[r²SCAN] Co3Mn2Pd2Ni (P-4m2): ΔE_f = -0.1 eV/atom
[r²SCAN] CaIn2Bi2 (P63/mmc): ΔE_f = -0.4 eV/atom
[GGA-PBEsol] In4Al3P6Sb (R3m): ΔE_f = -0.3 eV/atom
[MACE-MPA-0 (machine-learned potential)] Co3Mo2Al (P4/mmm): ΔE_f = -0.2 eV/atom
[MACE-MPA-0 (machine-learned potential)] LiTiRhSn (F-43m): ΔE_f = -0.7 eV/atom
[DFT-LDA] Au2Al2GeO6 (C2/m) (remark: doubtful: it includes the strain energy of another functional's geometry): ΔE_f = -2.1 eV/atom
[mBEEF] HfRuSi (P-62m): ΔE_f = -0.9 eV/atom
[MACE-MPA-0 (machine-learned potential)] Zr3TiSe8 (P-43m): ΔE_f = -1.0 eV/atom
[HSE] TaGe (F-43m): ΔE_f = 1.1 eV/atom
[GGA-PBEsol] Nb15Ga (Pm-3m): ΔE_f = 0.0 eV/atom
[GGA-PBEsol] TiBi (Pm-3m): ΔE_f = 0.0 eV/atom
[MACE-MPA-0 (machine-learned potential)] Ti5Mo4Al (P4/mmm): ΔE_f = -0.2 eV/atom
[GGA-PBEsol] UPtSb (P63/mmc): ΔE_f = -0.5 eV/atom
[r²SCAN] Sc5In3 (C2/m) (remark: doubtful: it includes the strain energy of another functional's geometry): ΔE_f = -0.5 eV/atom
[OFR2] Ba3TiO5 (P-43m): ΔE_f = -3.0 eV/atom
[r²SCAN] RbCrVCl6 (P-31c): ΔE_f = -1.8 eV/atom